## Sr-Hg-Tl compound Sr4HgTl3 [No. 139]
DFT-r2SCAN results
abs. cross section per particle volume (small sphere in water, 400–700 nm): 36 μm²/μm³
abs. cross section per particle volume (small sphere in water, 700–1350 nm): 4.8 μm²/μm³

## Mg3Au2Ge [P4/mmm]
DFT-r2SCAN results
abs. cross section per particle volume (small sphere in water, 400–700 nm): 13 μm²/μm³
abs. cross section per particle volume (small sphere in water, 700–1350 nm): 1.3 μm²/μm³

## Hf-Cr-Zn compound HfCrZn4 [No. 216]
DFT-r2SCAN results
abs. cross section per particle volume (small sphere in water, 400–700 nm): 11 μm²/μm³
abs. cross section per particle volume (small sphere in water, 700–1350 nm): 3.6 μm²/μm³

## Ti-V-W compound TiV2W [No. 123]
DFT-r2SCAN results
abs. cross section per particle volume (small sphere in water, 400–700 nm): 12 μm²/μm³
abs. cross section per particle volume (small sphere in water, 700–1350 nm): 5.2 μm²/μm³

## Ag-Zn-Ga compound Ag2Zn5Ga5 [No. 12]
DFT-r2SCAN results
abs. cross section per particle volume (small sphere in water, 400–700 nm): 4.8 μm²/μm³
abs. cross section per particle volume (small sphere in water, 700–1350 nm): 1.5 μm²/μm³

## Sc-Cu-Au-Zn compound Sc4CuAu2Zn [No. 166]
DFT-r2SCAN results
abs. cross section per particle volume (small sphere in water, 400–700 nm): 22 μm²/μm³
abs. cross section per particle volume (small sphere in water, 700–1350 nm): 11 μm²/μm³

## AgNb3S6 [P63/mcm]
DFT-r2SCAN results
abs. cross section per particle volume (small sphere in water, 400–700 nm): 5.6 μm²/μm³
abs. cross section per particle volume (small sphere in water, 700–1350 nm): 3.3 μm²/μm³

## Ba-Ag-Al compound Ba2AgAl [No. 11]
DFT-r2SCAN results
abs. cross section per particle volume (small sphere in water, 400–700 nm): 28 μm²/μm³
abs. cross section per particle volume (small sphere in water, 700–1350 nm): 7.0 μm²/μm³

## CaAgO2 [Pmma]
DFT-r2SCAN results
abs. cross section per particle volume (small sphere in water, 400–700 nm): 41 μm²/μm³
abs. cross section per particle volume (small sphere in water, 700–1350 nm): 3.6 μm²/μm³

## La-Ag-Zn compound LaAg4Zn8 [No. 139]
DFT-r2SCAN results
abs. cross section per particle volume (small sphere in water, 400–700 nm): 22 μm²/μm³
abs. cross section per particle volume (small sphere in water, 700–1350 nm): 3.0 μm²/μm³

## AgAuO2 [I4122]
DFT-r2SCAN results
abs. cross section per particle volume (small sphere in water, 400–700 nm): 13 μm²/μm³
abs. cross section per particle volume (small sphere in water, 700–1350 nm): 12 μm²/μm³

## ordered In0.5Ga0.5 [No. 11]
DFT-r2SCAN results
abs. cross section per particle volume (small sphere in water, 400–700 nm): 4.8 μm²/μm³
abs. cross section per particle volume (small sphere in water, 700–1350 nm): 1.5 μm²/μm³

## La6Sb3P2Se [C2/m]
r²SCAN+rVV10 results
abs. cross section per particle volume (small sphere in water, 400–700 nm): 11 μm²/μm³
abs. cross section per particle volume (small sphere in water, 700–1350 nm): 3.7 μm²/μm³

## Zn-Al compound Zn2Al5 [No. 15]
DFT-r2SCAN results
abs. cross section per particle volume (small sphere in water, 400–700 nm): 2.9 μm²/μm³
abs. cross section per particle volume (small sphere in water, 700–1350 nm): 1.2 μm²/μm³

## Sc-Pd-Ag-Ga compound Sc4PdAg2Ga [No. 166]
DFT-r2SCAN results
abs. cross section per particle volume (small sphere in water, 400–700 nm): 23 μm²/μm³
abs. cross section per particle volume (small sphere in water, 700–1350 nm): 10 μm²/μm³

## LiMnH3 (lithium manganese hydride) [No. 59]
DFT-r2SCAN results
abs. cross section per particle volume (small sphere in water, 400–700 nm): 20 μm²/μm³
abs. cross section per particle volume (small sphere in water, 700–1350 nm): 6.7 μm²/μm³

## ordered Sr0.75Ca0.25Al2 [No. 160]
DFT-r2SCAN results
abs. cross section per particle volume (small sphere in water, 400–700 nm): 19 μm²/μm³
abs. cross section per particle volume (small sphere in water, 700–1350 nm): 5.2 μm²/μm³

## LaNi3AuGa [P2/m]
DFT-r2SCAN results
abs. cross section per particle volume (small sphere in water, 400–700 nm): 20 μm²/μm³
abs. cross section per particle volume (small sphere in water, 700–1350 nm): 4.9 μm²/μm³

## antiperovskite Gd3AlC
DFT-r2SCAN results
abs. cross section per particle volume (small sphere in water, 400–700 nm): 15 μm²/μm³
abs. cross section per particle volume (small sphere in water, 700–1350 nm): 5.0 μm²/μm³

## Lu-Os-Ag compound Lu2OsAg [No. 225]
DFT-r2SCAN results
abs. cross section per particle volume (small sphere in water, 400–700 nm): 18 μm²/μm³
abs. cross section per particle volume (small sphere in water, 700–1350 nm): 4.7 μm²/μm³

## La-Y-Rh compound LaYRh [No. 14]
DFT-r2SCAN results
abs. cross section per particle volume (small sphere in water, 400–700 nm): 20 μm²/μm³
abs. cross section per particle volume (small sphere in water, 700–1350 nm): 6.0 μm²/μm³

## YRhB4 [I4/mmm]
DFT-r2SCAN results
abs. cross section per particle volume (small sphere in water, 400–700 nm): 15 μm²/μm³
abs. cross section per particle volume (small sphere in water, 700–1350 nm): 5.1 μm²/μm³

## CoPd7 [I4/mmm]
DFT-r2SCAN results
abs. cross section per particle volume (small sphere in water, 400–700 nm): 14 μm²/μm³
abs. cross section per particle volume (small sphere in water, 700–1350 nm): 2.9 μm²/μm³

## HfNb2C2 [Immm]
DFT-r2SCAN results
abs. cross section per particle volume (small sphere in water, 400–700 nm): 14 μm²/μm³
abs. cross section per particle volume (small sphere in water, 700–1350 nm): 6.5 μm²/μm³

## Cu-Ag compound Cu2Ag5 [No. 139]
DFT-r2SCAN results
abs. cross section per particle volume (small sphere in water, 400–700 nm): 40 μm²/μm³
abs. cross section per particle volume (small sphere in water, 700–1350 nm): 0.60 μm²/μm³

## PtAsS4 [C2/m]
r²SCAN+rVV10 results
abs. cross section per particle volume (small sphere in water, 400–700 nm): 5.2 μm²/μm³
abs. cross section per particle volume (small sphere in water, 700–1350 nm): 2.6 μm²/μm³

## Ca10Sb4O3 [No. 139]
DFT-r2SCAN results
abs. cross section per particle volume (small sphere in water, 400–700 nm): 4.2 μm²/μm³
abs. cross section per particle volume (small sphere in water, 700–1350 nm): 14 μm²/μm³

## Sc-Ir-Zn compound Sc6Ir5Zn [No. 71]
DFT-r2SCAN results
abs. cross section per particle volume (small sphere in water, 400–700 nm): 22 μm²/μm³
abs. cross section per particle volume (small sphere in water, 700–1350 nm): 3.7 μm²/μm³

## orthorhombic PtSi [No. 62]
DFT-r2SCAN results
abs. cross section per particle volume (small sphere in water, 400–700 nm): 10 μm²/μm³
abs. cross section per particle volume (small sphere in water, 700–1350 nm): 9.0 μm²/μm³

## Rh5Ir [Amm2]
DFT-r2SCAN results
abs. cross section per particle volume (small sphere in water, 400–700 nm): 6.7 μm²/μm³
abs. cross section per particle volume (small sphere in water, 700–1350 nm): 1.9 μm²/μm³

## Ra2LuPoO6 [No. 225]
DFT-r2SCAN results
abs. cross section per particle volume (small sphere in water, 400–700 nm): 7.6 μm²/μm³
abs. cross section per particle volume (small sphere in water, 700–1350 nm): 2.8 μm²/μm³

## LaMgRhSn2 [P4/nmm]
DFT-r2SCAN results
abs. cross section per particle volume (small sphere in water, 400–700 nm): 18 μm²/μm³
abs. cross section per particle volume (small sphere in water, 700–1350 nm): 6.3 μm²/μm³